Within r²SCAN+rVV10, the reaction SiH2* → SiH* + H* (decomposition of an adsorbed fragment; the group's H moves to a surface Si atom that is two bonds from its site) bridging the two atoms of one dimer (Si and Si) on otherwise clean Si(001)-2×1 (2.36 nm² cell) (remark: this method missed its lab check on barriers; the path was followed in a higher electronic state) is found to have an E_act of 1.10 eV and an activation energy for the back reaction of 1.03 eV.
Within PBEsol, a 5-atom Re cluster on bare α-Al2O3(0001) (lowest form found, unreacted with the surface) (remark: the same calculation in r2SCAN+rVV10 missed its lab check) is found to have a binding energy per atom relative to isolated adatoms (positive = bound) of 4.14 eV, a detachment energy of one atom to an isolated adatom of 5.57 eV, an E_f/atom, referenced to the bulk metal of 3.16 eV, a binding energy per atom relative to free atoms (positive = bound) of 5.62 eV and a fragmentation energy into adsorbed clusters of 3 and 2 atoms of 5.30 eV.
Within ωB97M-V/C-PCM//B3LYP-D4, the aqueous cleavage of the Ge-Sn bond of Ge(OH)3-SnH3 (a cluster model of GeSn) by F⁻ (3 further explicit waters, etchant at 1 mol/L, an alternative to the lowest path found, associative path) (remark: this method missed its lab check) is found to have an effective activation Gibbs energy at 25 °C (maximum rise above the lowest preceding minimum, reactants included) of 104.8 kJ/mol.
the gas-phase dissociative electron attachment e⁻ + MoO2(NH2) → MoO(NH2) + O⁻ was studied in ωB97M-V//ωB97X-D3(BJ) (remark: not checked against measurements), where its reaction threshold energy from thermochemistry at 0 K equals 4.96 eV.
Within HSE06 on r²SCAN geometries, a Ga atom (bonded to 4 O; 2.96 Å from the defect) at an O vacancy holding one H (charge -1; as H on metal; the missing O was bonded to 1 Ga and 2 Zn; nearest metals Ga at 1.8 Å, Zn at 2.0 Å, Zn at 2.7 Å, Ga at 3.0 Å and Ga at 3.3 Å) in amorphous InGaZnO₄ quenched at 3 K/ps (remark: such values missed their lab check; a learned potential made the glass; metals trap two of the electrons, and in HSE06 such forms are almost never as stable as charge +1; includes a lasting rearrangement of the glass) is found to have a ⁷¹Ga quadrupole coupling C_Q (eQV_zz/h) of 15.1 MHz.
an O vacancy in amorphous Ga2O3 was studied in HSE06 (remark: a learned potential made the glass; probably too shallow; leaves out levels buried in the valence band), where its site-to-site spread (SD) of the occupied defect Kohn-Sham eigenvalue, charge state 0 equals 0.37 eV.
The IDB* inversion domain boundary on (101̄0) in InAs (P6₃mc) was studied in r2SCAN (remark: not checked against measurements), where its fault energy per unit area equals 152 mJ/m².
Within PBE0-D3(BJ) on r²SCAN+rVV10 geometries, the reaction Zr-O + H2O → Zr-OH + H-O of one molecule with one Zr-O bond in glassy Zr₂Al₂O₇ (at one 1.97 Å bond selected for low product energy, attacked Zr coordinated by 6 O, leaving O by 3 Zr, Zr–O–Zr angles of 104° and 146° to the breaking bond) (remark: a learned potential made the glass) is found to have a theoretical electronic gap of the cell at k = 0 before the gas molecule enters of 6.20 eV.